First-principles data

| compound | case | method | remark | result |
|---|---|---|---|---|
| amorphous InGaZnO4 (cooled at 3 K/ps) | Ga atom (bonded to 4 O; 3.67 Å from the defect) at an O vacancy (charge +2; the missing O was bonded to 2 In, 1 Ga and 1 Zn; nearest metals In at 2.0 Å, Zn at 2.1 Å, Ga at 2.3 Å, In at 2.8 Å and In at 2.8 Å) | DFT (r2SCAN) | not checked against measurements; a learned potential made the glass; includes a lasting rearrangement of the glass; without the cell's charged background, about 0.2 eV higher per unit of positive charge; with the core hole its sign may differ | Ga 1s binding energy shift in the initial-state approximation, relative to the Ga mean in the pristine film 0.20 eV; initial-state contribution to the Ga 1s binding energy shift, referenced to the same atom with no defect present 0.11 eV |
| pristine Ru(0001) | reaction [C5H6O2]H* + Ru(EtCp)2 → [C5H6O2]Ru(EtCp)* + EtCpH (Ru(EtCp)2 = bis(ethylcyclopentadienyl)ruthenium) at a full inhibitor layer of acetylacetone (enol) (bound by Hacac → C5H7O2* + ½ H2; 2.5 per nm²), 1.57 nm² supercell, gas pressure 10 Pa | transition-state theory on optB88-vdW//r2SCAN+rVV10 | not checked against measurements; the product can fall back, so it assumes a further step that takes 1 s; with estimated vibrations | log10 of net reaction events per site per second at 150 °C, disregarding competing reactions -17.1; log10 of net reaction events per site per second at 250 °C, disregarding competing reactions -16.3; log10 of net reaction events per site per second at 350 °C, disregarding competing reactions -14.3 |
| 180° polarization domain wall on (101̄0) in wurtzite-structure InN | zigzag IDB*, +2% biaxial strain in the c-plane | HSE06 on r2SCAN+rVV10 geometries | not checked against measurements; small changes of the gap are unreliable | theoretical bandgap (of a single domain, on the supercell's k-mesh) 0.63 eV; theoretical bandgap (with the walls, on the supercell's k-mesh) 0.64 eV; valence band maximum relative to that of a single domain 0.00 eV; conduction band offset relative to a single domain 0.02 eV |
| isolated Mo adatom at an Ge-alloyed close-packed step edge on Mo(110) (Ge in alternate edge sites) | - | DFT (PBEsol) | the same calculation in r2SCAN+rVV10 missed its lab check on barriers; the adatom is metastable, as it's lower once it enters or rearranges the surface; the added element's arrangement is assumed | hopping activation energy on the upper side of the step, on the terrace 0.608 eV; hop barrier for an adatom attached at the step's foot, moving along the step 0.671 eV; step-edge crossing barrier for a downward hop, referenced to the adatom at the upper edge 1.921 eV; saddle-point energy for hopping down the step relative to the terrace-diffusion saddle point 2.082 eV; step-descent barrier by exchange, from the upper step edge 0.352 eV; excess energy of the exchange-descent transition state over the terrace-diffusion transition state 0.513 eV |